Computed values

fluorine-passivated α-Al$_{2}$O$_{3}$(0001) with 10.2 fluorine atoms per nm², reaction Al(C2H5)* + 2 F* → Al vacancy + AlF2(C2H5)(g) at a top Al atom (originally bonded to 3 F and 3 O), reconstructed surface, 1.37 nm² cell / HSE06-D3(BJ)//r2SCAN+rVV10 (remark: not checked against measurements; a state may be metastable; the starting site has a lower form; the surface has many rebuilt forms, and lower ones may exist) / E$_{des}$ of the etch product: 4.57 eV
F-covered monoclinic HfO$_{2}$($\bar{1}$11), 18.3 F atoms/nm², reaction Hf(NH2)2* + 2 F* → Hf vacancy + HfF2(NH2)2(g) at a top Hf atom (originally bonded to already come out onto the surface, 6.3 Å from its site, and has 6 F), reconstructed surface, 1.31 nm² cell / ωB97M-V//r2SCAN+rVV10 (remark: not checked against measurements; the surface has many rebuilt forms, and lower ones may exist; the surface is metastable, as it has a lower form) / E$_{des}$ of the etch product: 3.69 eV
α-AlF3(01-12) at its sixfold site, reaction Al(dmae)2* + F* → Al vacancy + AlF(dmae)2(g) (dmae = 2-dimethylaminoethoxide) at a top Al atom (originally bonded to 6 F), 1.92 nm² cell / HSE06-D3(BJ)//r2SCAN+rVV10 (remark: not checked against measurements; crowded by its periodic images) / E$_{des}$ of the etch product: 5.33 eV
(100) surface of β-ZrF$_{4}$, reaction Zr(C2H5)2* + 2 F* → Zr vacancy + ZrF2(C2H5)2(g) at a top Zr atom (originally bonded to 6 F), periodic surface cell, 1.54 nm² in area / r2SCAN+rVV10 (remark: not checked against measurements) / E$_{des}$ of the etch product: 3.53 eV
F-covered monoclinic HfO$_{2}$($\bar{1}$11), 18.3 F atoms/nm², reaction Hf(OCH3)4* → Hf vacancy + Hf(OCH3)4(g) at a top Hf atom (originally bonded to already come out onto the surface, 6.3 Å from its site, and has 6 F), reconstructed surface, 1.31 nm² cell / rev-vdW-DF2//r2SCAN+rVV10 (remark: not checked against measurements; includes a rearrangement of the surface; the surface has many rebuilt forms, and lower ones may exist; the surface is metastable, as it has a lower form) / E$_{des}$ of the etch product: 3.17 eV